First-principles data

polar orthorhombic (Pca21) HfO2 with Eu on 18.8% of the cation sites and compensating vacancies on 4.69% of the O sites, stress-free, one quasi-random Hf26Eu6O61 cell
functional: hybrid DFT (HSE06)
remark: not checked against measurements; the polar phase is strongly distorted; a more distorted form of the stress-free polar phase is lower; 4f levels left out
calculated energy gap (counting any defect levels): 5.59 eV

monoclinic (P21/c) ZrO2 with Ba on 6.25% of the cation sites and compensating vacancies on 3.12% of the O sites, clamped to the polar phase's (001) plane at -2% biaxial strain, in its own lowest orientation, one quasi-random Zr30Ba2O62 cell
functional: HSE06 on r²SCAN+rVV10 geometries
remark: not checked against measurements
calculated energy gap (counting any defect levels): 5.33 eV

zinc-blende-type AlN alloyed with Be and Si at cation fractions of 16.7% and 16.7%, respectively, cell and ions relaxed to zero stress, single Al<sub>32</sub>Be<sub>8</sub>Si<sub>8</sub>N<sub>48</sub> SQS cell
functional: HSE06 on r²SCAN+rVV10 geometries
remark: this method missed its lab check
calculated energy gap (counting any defect levels): 4.05 eV

Pca2₁ ZrO<sub>2</sub> with 3.12% Zn on cation sites, compensated by vacancies on 1.56% of O sites, film orientation (111), -2% biaxial strain, single quasi-random Zr<sub>31</sub>ZnO<sub>63</sub> supercell, lowest unconstrained path located for switching 32 formula units
functional: HSE06 on r²SCAN+rVV10 geometries
calculated energy gap (at the transition state): 5.15 eV

polar orthorhombic Pca21 phase of HfO<sub>2</sub> with sulfur on 3.12% of the anion sites, zero stress, Hf<sub>32</sub>O<sub>62</sub>S<sub>2</sub> supercell, homogeneous switching via Pbcm with O atoms crossing the cation planes
functional: HSE06 on r²SCAN+rVV10 geometries
calculated energy gap (at the transition state): 4.16 eV

AbA BcB-stacked Janus bilayer MoSSe (S-Mo-Se/Se-Mo-S), at 2 GPa vertical pressure, sites listed from the bottom up, capitals for anions
functional: rev-vdW-DF2
remark: not checked against measurements
calculated energy gap: 1.17 eV

Pca2₁ HfO<sub>2</sub> with 6.25% Mg on cation sites, compensated by vacancies on 3.12% of O sites, lattice-matched to the polar phase's (111) plane under +2% biaxial strain, own minimum-energy orientation, cation disorder from a single Hf<sub>30</sub>Mg<sub>2</sub>O<sub>62</sub> SQS
functional: r²SCAN+rVV10
remark: not checked against measurements
calculated energy gap (counting any defect levels): 4.51 eV

monoclinic (P21/c) ZrO2 with Ti on 12.5% of the cation sites, clamped to the polar phase's (111) plane at -2% biaxial strain, in its own lowest orientation, one quasi-random Zr28Ti4O64 cell
functional: HSE06 on r²SCAN+rVV10 geometries
remark: not checked against measurements; the monoclinic phase is strongly distorted
calculated energy gap (counting any defect levels): 4.89 eV

GaN with dual cation substitution by Be (8.33%) and Zr (8.33%) in the layered-hexagonal (h-BN-type) phase, layers held planar, cell and ions relaxed to zero stress, single Ga<sub>40</sub>Be<sub>4</sub>Zr<sub>4</sub>N<sub>48</sub> SQS cell
functional: HSE06 on r²SCAN+rVV10 geometries
remark: this method missed its lab check
calculated energy gap (counting any defect levels): 2.66 eV

polar orthorhombic (Pca21) ZrO2 with uncompensated vacancies on 1.56% of the O sites, (001) film at 0% biaxial strain, Zr32O63 cell, uniform polarization reversal with the polar and spacer layers swapping roles
functional: HSE06 on r²SCAN+rVV10 geometries
calculated energy gap (at the transition state): 2.27 eV

nitrogen-doped Hf<sub>0.5</sub>Zr<sub>0.5</sub>O<sub>2</sub>, monoclinic P21/c polymorph, 3.12% anion-site substitution, 1.56% of O sites vacant as compensation, lattice-matched to the polar phase's (001) plane under -2% biaxial strain, own minimum-energy orientation, cation disorder from a single Hf<sub>16</sub>Zr<sub>16</sub>O<sub>61</sub>N<sub>2</sub> SQS
functional: DFT (LDA)
remark: not checked against measurements
calculated energy gap (counting any defect levels): 3.46 eV

an α-In2Se3-type monolayer of In2S2Se (S-In-S-In-Se from the bottom), the polar form is the one with its fourfold metal below, in the reversed form with its fourfold metal above, on the polar form's lattice
functional: HSE06 on r²SCAN+rVV10 geometries
remark: not checked against measurements
calculated energy gap: 2.33 eV

orthorhombic antipolar HfO<sub>2</sub> (space group No. 61, Pbca) containing barium on 6.25% of its cation sites and charge-balancing oxygen vacancies on 3.12% of its O sites, lattice-matched to the polar phase's (001) plane under 0% biaxial strain, own minimum-energy orientation, cation disorder from a single Hf<sub>30</sub>Ba<sub>2</sub>O<sub>62</sub> SQS
functional: DFT (LDA)
remark: not checked against measurements
calculated energy gap (counting any defect levels): 4.00 eV

antipolar orthorhombic (Pbca) ZrO2 with Sc on 12.5% of the cation sites and compensating vacancies on 3.12% of the O sites, clamped to the polar phase's (001) plane at +2% biaxial strain, in its own lowest orientation, one quasi-random Zr28Sc4O62 cell
functional: HSE06 on r²SCAN+rVV10 geometries
remark: not checked against measurements
calculated energy gap (counting any defect levels): 5.18 eV

rock-salt ZnO with 1 Be for Zn in 16 formula units, stress-free, space group R3m
functional: HSE06 on r²SCAN+rVV10 geometries
remark: not checked against measurements
calculated energy gap: 2.90 eV

cubic rocksalt (B1) ZnO with 41.7% calcium substitution on the cation sublattice, cell and ions relaxed to zero stress, single Zn<sub>28</sub>Ca<sub>20</sub>O<sub>48</sub> SQS cell
functional: DFT (LDA)
remark: the same calculation in HSE06 missed its lab check
calculated energy gap (counting any defect levels): 2.11 eV

ZrO<sub>2</sub> in the antipolar Pbca phase with Sr substituting on 3.12% of cation sites and O-site vacancies on 1.56% (compensating) plus 3.12% (uncompensated) of O sites, cell and ions relaxed to zero stress, single Zr<sub>31</sub>SrO<sub>61</sub> SQS cell
functional: r²SCAN+rVV10
remark: not checked against measurements
calculated energy gap (counting any defect levels): 1.26 eV

tetragonal (P42/nmc) Hf0.75Zr0.25O2 with Ca on 6.25% of the cation sites and compensating vacancies on 3.12% of the O sites, stress-free, one quasi-random Hf23Zr7Ca2O62 cell
functional: HSE06 on r²SCAN+rVV10 geometries
remark: not checked against measurements; the tetragonal cell is distorted, and is tetragonal only on average
calculated energy gap (counting any defect levels): 5.67 eV

perovskite-phase SrZrO<sub>3</sub> with 1 strontium substituted for zirconium and 1 oxygen vacancy for every 8 formula units, lowest in energy of the arrangements tried, cell shape and volume relaxed, space group P1
functional: DFT (LDA)
remark: not checked against measurements
calculated energy gap: 2.61 eV

Pca2₁ HfO<sub>2</sub> with 6.25% La on cation sites, compensated by vacancies on 1.56% of O sites, (001) film, -1% biaxial strain, Hf<sub>30</sub>La<sub>2</sub>O<sub>63</sub> SQS cell, homogeneous polarization switching via the tetragonal phase
functional: HSE06 on r²SCAN+rVV10 geometries
remark: the tetragonal structure is distorted
calculated energy gap (at the transition state): 5.80 eV

layered hexagonal phase of BeO with a zinc cation fraction of 8.33%, constrained to stay flat, cell and ions relaxed to zero stress, single Be<sub>44</sub>Zn<sub>4</sub>O<sub>48</sub> SQS cell
functional: HSE06 on r²SCAN+rVV10 geometries
remark: this method missed its lab check
calculated energy gap (counting any defect levels): 7.07 eV

monoclinic (P21/c) HfO2 with Nd on 6.25% of the cation sites and compensating vacancies on 1.56% of the O sites, clamped to the polar phase's (001) plane at 0% biaxial strain, in its own lowest orientation, one quasi-random Hf30Nd2O63 cell
functional: DFT (LDA)
remark: not checked against measurements; 4f levels left out
calculated energy gap (counting any defect levels): 3.52 eV

rock salt AlN with Nd on 4.17% of the cation sites, stress-free, one quasi-random Al46Nd2N48 cell
functional: HSE06 on r²SCAN+rVV10 geometries
remark: this method missed its lab check; 4f levels left out
calculated energy gap (counting any defect levels): 4.99 eV

non-polar orthorhombic (Pbcn) Hf0.5Zr0.5O2 with C on 3.12% of the anion sites and compensating vacancies on 3.12% of the O sites, cell and ions relaxed to zero stress, single Hf<sub>16</sub>Zr<sub>16</sub>C<sub>2</sub>O<sub>60</sub> SQS cell
functional: HSE06 on r²SCAN+rVV10 geometries
remark: not checked against measurements
calculated energy gap (counting any defect levels): 3.00 eV

bilayer of GaSe-type Ga2SSe (S-Ga-Ga-Se from the bottom) on PtSe2 in AbC AbbA stacking, stacking written from the bottom layer up, anion sites capitalized, lattice mismatch fully accommodated by strain
functional: HSE06 on r²SCAN+rVV10 geometries
remark: not checked against measurements
calculated energy gap: 1.94 eV

layered hexagonal phase of GaN with an indium cation fraction of 8.33%, constrained to stay flat, lattice-matched in plane to wurtzite (0001), biaxially strained by -1%, one SQS supercell (Ga<sub>44</sub>In<sub>4</sub>N<sub>48</sub>)
functional: HSE06 on r²SCAN+rVV10 geometries
remark: this method missed its lab check
calculated energy gap (counting any defect levels): 3.19 eV

o-HfO<sub>2</sub> (Pca21) with 6.25 cation % Sr filled layer by layer into adjacent cation planes stacked along [001] and compensating vacancies at 3.12% of the O positions, zero stress, Hf<sub>30</sub>Sr<sub>2</sub>O<sub>62</sub> supercell, homogeneous switching via Pbcm with O atoms crossing the cation planes
functional: HSE06 on r²SCAN+rVV10 geometries
calculated energy gap (at the transition state): 4.86 eV

In and Y co-doped wurtzite AlN (12.5% and 12.5% of cation sites, respectively), cell and ions relaxed to zero stress, single Al<sub>36</sub>In<sub>6</sub>Y<sub>6</sub>N<sub>48</sub> SQS cell
functional: HSE06 on r²SCAN+rVV10 geometries
remark: this method missed its lab check
calculated energy gap (counting any defect levels): 3.88 eV

P42/nmc-phase Hf<sub>0.75</sub>Zr<sub>0.25</sub>O<sub>2</sub> whose cation sites are 6.25% Gd and whose O sites are 1.56% vacant, the vacancies compensating the dopant, cell and ions relaxed to zero stress, single Hf<sub>23</sub>Zr<sub>7</sub>Gd<sub>2</sub>O<sub>63</sub> SQS cell
functional: HSE06 on r²SCAN+rVV10 geometries
remark: not checked against measurements; 4f levels left out
calculated energy gap (counting any defect levels): 5.82 eV

Pca2₁ HfO<sub>2</sub> with 6.25% K on cation sites, compensated by vacancies on 4.69% of O sites, cell and ions relaxed to zero stress, single Hf<sub>30</sub>K<sub>2</sub>O<sub>61</sub> SQS cell
functional: r²SCAN+rVV10
remark: not checked against measurements; the polar phase is strongly distorted
calculated energy gap (counting any defect levels): 4.34 eV

perovskite BaZrO<sub>3</sub> supercell of 8 formula units with 1 Zr replaced by Sc and 1 H added interstitially, lowest-energy configuration found, zero stress, space group Pm
functional: DFT (PBEsol)
remark: not checked against measurements
calculated energy gap: 3.18 eV

Pca21-phase Hf<sub>0.5</sub>Zr<sub>0.5</sub>O<sub>2</sub> doped with 3.12% Al and 3.12% Gd (cation-site basis) and containing 1.56% compensating O vacancies (O-site basis), stress-free boundary conditions, one quasirandom Hf<sub>15</sub>Zr<sub>15</sub>AlGdO<sub>63</sub> simulation cell, whole-cell polarization switching that swaps polar and spacer layers
functional: HSE06 on r²SCAN+rVV10 geometries
remark: the band's highest image may be no saddle; another path to the same state is lower; 4f levels left out
calculated energy gap (at the transition state): 5.43 eV